SOGGA gives Na2Ni3 in No. 12 a calculated band gap of 0.00 eV.